First-principles data

With r²SCAN, we obtain for NaZn2AlS4 (space group I-42m) a lattice constant a of 5.709 angstrom, a unit cell dimension c of 10.34 angstrom, a D_calc of 3.045 g/cm³ and an average nearest-neighbour interatomic distance of 2.329 angstrom.